Calculated properties

## tetragonal TiS₂ (space group I4₁/amd), I on the S site, on 1 of 16 sublattice sites
vdW-DF2 results
substitution energy E_sub: 0.28 eV

## tetragonal Mg₄TiPt₅ (space group P4/mmm), (110) surface, film 4.1 angstroms in thickness
r²SCAN results
near-Fermi-level density of states (DOS, window half-width ≈ 0.2 eV): 0.497 states/eV per atom

## hexagonal Ni₃Sn (space group P6₃/mmc), (0001) surface, film 6.3 angstroms in thickness
GGA-PBEsol results
surface energy σ: 1.68 J m-2

## orthorhombic NbMoSi (space group Pnma), neutral Si vacancy, periodic cell with 24 atoms
mBEEF results
near-Fermi-level density of states (DOS, window half-width ≈ 0.4 eV): 0.638 states/eV per atom

## Mg4Ga2N (space group I41/amd)
revTPSS results
near-Fermi-level density of states (DOS, window half-width ≈ 0.4 eV): 0.161 states/eV per atom

## monoclinic Ni₂GaS₃ (space group Cc), (010) surface, film 16.2 angstroms in thickness
r2SCAN+rVV10 results
E_vac − EF: 5.56 eV

## monoclinic Nb₄Ru₅Co (space group C2/m), (010) surface, film 8.4 angstroms in thickness
r²SCAN results
mean nearest-neighbour (NN) spacing: 2.557 Å
slab thickness between the outermost nuclei: 6.533 Å
shortest nearest-neighbor distance: 2.499 Å

## LiFePb2O6 (space group R3), neutral Fe vacancy, 40-atom cell
GGA-PBEsol results
near-Fermi-level density of states (DOS, window half-width ≈ 0.4 eV): 0.204 states/eV per atom
spin polarization near the Fermi level: -86.48 %
cell spin magnetic moment: 6.049 μB
largest single-site spin moment (m_max): 1.609 μB

## cubic CaLaPdCu (space group F-43m)
OFR2 results
near-Fermi-level density of states (DOS, window half-width ≈ 0.4 eV): 0.644 states/eV per atom

## Cu2O3 (space group Fdd2), (110) surface, 14.9 Å film
DFT-LDA results
E_vac − E_VBM: 7.42 eV

## tetragonal Mg₂LaPt₂ (space group I4/mmm), (100) surface, film 6.1 angstroms in thickness
r2SCAN+SOC results
E_vac − EF: 3.53 eV

## hexagonal perovskite Ba₅Nb₄O₁₅, Al on the Nb site (3-fold site), on 1 of 4 sublattice sites
GGA-PBEsol results
calculated largest eigenvalue gap in the neighborhood of the Fermi level: 2.000 eV
calculated energy gap between occupied and unoccupied states: 0.000 eV
observed: undoped Ba5Nb4O15 (layered perovskite, P-3m1): band gap 3.85 eV